LDA run on rhombohedral ScZrPSe [R3m], P_Se[0], supercell of 52 atoms finished: density of states N(E) averaged over approximately EF ± 0.4 eV = 0.347 states/eV per atom